Computed values

| Crystal | Case | Method | Remark | Quadrupole coupling C_Q of ¹¹⁵In [MHz] | Field-gradient asymmetry η |
|---|---|---|---|---|---|
| a-InGaZnO$_4$ (cooling rate 3 K/ps) | In atom (bonded to 6 O at 2.06 to 2.33 Å), pristine, quenched model 4 | r2SCAN | such values missed their lab check, which had only other elements; a learned potential made the glass; the sign means little, as η is near 1 | -226 | 0.95 |